Formula, Space group, Case, Theory, Remark, Electron band mass [m_0]
PbMg7S6Se2, "P3m1, no. 156", on the lattice of CdMg7S6Se2, DFT (PBEsol), -, 1.25
SrPbBi4O8, Cm, -, rev-vdW-DF2, -, 0.49
Ba4SbTe2I, "I4/mmm, no. 139", -, SG4, doubtful, 0.31
ScZn3AlO6, "R3m, no. 160", -, rVV10, -, 0.32